First-principles data

GGA-PBEsol run on α-cristobalite SiO2(101) with 4.9 single silanols per nm², band of the bend of OH bonded to Hf and Si (one mode per cell) at the reacting site before the step O-HfCl3* + tBuOH → O-HfCl2(OtBu)* + HCl (earlier: HfCl4 binds at O-H and loses Cl as HCl), 1.6 nm² cell (remark: such values missed their lab check in r2SCAN+rVV10) finished: harmonic wavenumber = 1143 cm-1